Calculated properties

RPBE run on symmetric Σ17 (223) tilt boundary about [1-10] in rock-salt-structured ZrN (remark: not checked against measurements; the cut leaves faces that lie above the crystal's plain ones) finished: work of separation (W_sep) = 2.79 J m⁻²
transition-state theory on rev-vdW-DF2//r2SCAN+rVV10 run on amorphous Si3N4 with 4.3 NH2 and 4.3 NH per nm², HfCl4 adsorbed on a full inhibitor layer of butylamine (bound by BuNH2 → C4H11N*; 1.7 per nm²), less one molecule per cell,, 1.16 nm² cell, gas at 10 Pa (remark: not checked against measurements; one patch of a glass that a learned potential made; the slab has a lower form; with estimated vibrations) finished: lg θeq for molecular adsorption at 250 °C, with no reactions considered = 0.0
DFT (r2SCAN) run on amorphous Ga2O3, Ga atom (bonded to 4 O; 3.20 Å from the defect) at an O vacancy holding two H (charge 0; as two H on metals; the missing O was bonded to 3 Ga; nearest metals Ga at 1.8 Å, Ga at 1.8 Å, Ga at 2.5 Å, Ga at 3.1 Å and Ga at 3.5 Å) (remark: not checked against measurements; a learned potential made the glass; with the core hole its sign may differ) finished: Ga 1s XPS binding energy shift (initial-state approximation) referenced to the mean of all Ga sites in the defect-free film = 0.03 eV, Ga 1s binding energy shift in the initial-state approximation, relative to the same atom without the defect = 0.12 eV
PBEsol ΔSCF on r2SCAN+rVV10 geometries run on pristine ruthenium (0001) substrate, surface Ru atom (bonded to 9 Ru, and to W of the adsorbate; level with the adsorbate-free surface's top heavy atom; one of 2 alike) beside the adsorbed product of the step WCl4* → WCl3* + Cl* (earlier: WCl5 dissociates at its bond to Cl), coverage 0.99 per nm² (remark: its lab check passed, but had no case like this; the product may have lower forms) finished: Ru 3d5/2 core-level binding energy relative to EF (calibrated against one experimental peak) = 279.73 eV, Ru 3d5/2 binding energy shift relative to the substrate peak = -0.26 eV
DFT (LDA) run on antipolar Pbca phase of HfO2 with 3.12% cation-site Y and 1.56% anion-site F substitution, stress-free, one quasi-random Hf31YO63F cell (remark: not checked against measurements) finished: computed energy gap (counting any defect levels) = 4.25 eV
r2SCAN on r2SCAN+rVV10 geometries run on clean (010) face of orthorhombic NiSi (Pnma, shortest axis b), Mo atom (bonded to 6 C, and to Ni of the surface) of intact adsorbed Mo(CO)6, coverage 0.89 per nm² (remark: the thin slab distorts; the surface is metastable, as it has a lower form; at best metastable, as a reacted form is lower; a bond of the surface opens) finished: ground-state QTAIM charge of Mo = 1.40 e, Mo Bader charge (core-hole state, incl. hole charge) = 1.06 e, core-hole-induced increase in the adsorbate's Bader electron count (overestimates CT) = 0.86
PBEsol on r2SCAN geometries run on Pt(111)/a-HfO2/Pt(111), model's 3 Hf atoms bonded to six O and one Pt in the amorphous HfO2 in a stack (remark: atoms' shifts narrowly missed their lab check; one small model of the interface; the stack has a lower, rebuilt form; the shift's zero is unsure by a few tenths of an eV; the frozen core made Hf's shifts 21% too large in test molecules) finished: average Hf 4f binding energy shift without final-state screening, with zero at the mean line in amorphous HfO2 at a distance of 3 to 5.5 Å from the metal = 0.17 eV, minimum initial-state Hf 4f core-level shift relative to the mean line in amorphous HfO2 3 to 5.5 Å from the metal = -0.08 eV, max. initial-state Hf 4f BE shift vs. the mean BE in a-HfO2, 3–5.5 Å from the metal = 0.35 eV
ωB97M-V//r2SCAN+rVV10 run on Ga(tBu)3 adsorbed on α-cristobalite SiO2(101) with 4.9 single silanols per nm², coverage 0.61 per nm², intact (remark: the same calculation in r2SCAN+rVV10 missed its lab check) finished: E_ads (negative for stable adsorption) = -1.24 eV
r2SCAN+rVV10 run on 4H-polytype SiC(0001) otherwise covered by H, reaction H(g) + CH3* → CH2* + H2(g) (abstraction by a radical) at a surface Si atom, a neighbouring Si bears H, 0.98 nm² cell (remark: not checked against measurements) finished: overall reaction energy, from separated reactants to separated products = -0.22 eV
DFT (r2SCAN) run on amorphous 3:1:2 indium-gallium-zinc oxide, O atom (bonded to 3 In and 1 Ga; 3.98 Å from the defect) at interstitial H (charge -1; as a hydroxyl; nearest metals Ga at 2.4 Å, In at 2.6 Å, In at 2.7 Å, Zn at 3.3 Å and In at 3.6 Å) (remark: not checked against measurements; a learned potential made the glass; it may ionize in a larger cell; metals trap two of the electrons, and in HSE06 such forms are almost never as stable as charge +1; without the cell's charged background, about 0.2 eV higher per unit of positive charge; with the core hole its sign may differ) finished: O 1s XPS binding energy shift (initial-state approximation) referenced to the mean of all O sites in the defect-free film = 0.09 eV, O 1s binding energy shift in the initial-state approximation, relative to the same atom without the defect = -0.01 eV
ωB97M-V//r2SCAN+rVV10 run on amorphous AlOF, ligand transfer F* + AlCl(CH3)2 → CH3* + AlFCl(CH3), which hands CH3 to a top Al atom (originally bonded to 4 F and 2 O), 1.39 nm² cell (remark: not checked against measurements; one site of one small amorphous model; the starting site has a lower form) finished: net reaction energy including product desorption, relative to the separated reactants = 0.30 eV, reaction energy with products still adsorbed, relative to the separated reactants = -1.91 eV, energy of the desorbed gaseous product relative to its adsorbed state = 2.22 eV
LAK on r2SCAN geometries run on a-GaZnO (Ga:Zn = 2:1), O atom (bonded to 2 Ga and 1 Zn at 1.87 to 2.08 Å) (the lower in coupling of 2 such), defect-free, quenched sample 1 (remark: such values missed their lab check; a learned potential made the glass) finished: C_Q(¹⁷O) = 3.52 MHz
ωB97M-V//r2SCAN+rVV10 run on MeOH adsorbed on Si(100)-(2×1), with one H on each dimer atom, coverage 0.85 per nm², intact (remark: not checked against measurements) finished: E_ads (negative for stable adsorption) = -0.34 eV
RPBE//rev-vdW-DF2 run on SiH2OC(CH3)(CHC(CH3)(O))* → SiHOC(CH3)(CHC(CH3)(O))* + H* on Mo(321) (remark: not checked against measurements) finished: ΔrE for separately adsorbed species = -0.87 eV
hybrid DFT (HSE06) run on alpha-Al2O3 (R-3c, rhombohedral), N(O)–N(O) complex, in its lowest form at each charge (remark: not checked against measurements) finished: relaxation volume ΔV_rel of the 0 charge state = 3.9 Å3, strain derivative of the formation energy in charge state 0 under tensile biaxial strain in the (001) plane = -171 meV/%, lowest slope of formation energy vs. tensile strain among defect orientations, uniaxial stress along [100], charge 0 = -88 meV/%, highest slope of formation energy vs. tensile strain among defect orientations, uniaxial stress along [100], charge 0 = -22 meV/%
r2SCAN+rVV10 run on clean silicon (001) surface with a 2×1 reconstruction, reaction AsH3(g) → AsH2* + H* (dissociative adsorption; AsH2 goes to the Si atom and H to the Sb atom) at the two atoms of one dimer (bare Si and bare Sb), 2.36 nm² cell finished: As-Si bond length of the newly formed bond in the product = 2.38 Å, H-Sb bond length of the newly formed bond in the product = 1.70 Å